Computed values

crystal  space group  functional  lightness (L*)  CIE 1976 a* coordinate  CIELAB b* (+ yellow, − blue)  CIE 1976 a,b chroma
Mn2Co6C  Fm-3m  r²SCAN  77  2  -6  7
Ca2NiCu4Ga3  P-4m2  r²SCAN  87  0.00  5  5